Simulation summary

At the DFT-PBEsol level, Cu2ZnGeSe4 in I-4 shows a K0 of 70 GPa.
At the PET-OMat-S (machine-learned potential) level, HfNbGe2 in Imm2 shows a K0 of 121 GPa.
According to DFT-PBEsol, Sc3Ru2Cu in P4/mmm has a K0 of 131 GPa.
According to DFT-HSE06, BaCaLi2Zn2 in P-3m1 has a K0 of 19 GPa.
According to PET-OMat-S (machine-learned potential), Co2In3 in P-3m1 has a K0 of 97 GPa.
According to DFT-PBEsol, NaZrPO5 in C2/c has a K0 of 75 GPa.
At the DFT-HSE06 level, MgZnGe in F-43m shows a K0 of 61 GPa.
At the DFT-PBEsol level, MoPd3 in P63/mmc shows a K0 of 238 GPa.
According to DFT-PBEsol, AgGa2SbSe2 in I-4m2 has a K0 of 56 GPa.
At the MACE-MPA-0 (machine-learned potential) level, CsNaNb2O6 in Pm shows a K0 of 53 GPa.
According to DFT-PBEsol, Ca3Ti2O7 in I4/mmm has a K0 of 163 GPa.
According to DFT-PBEsol, Ba2ZnCd in P4/mmm has a K0 of 24 GPa.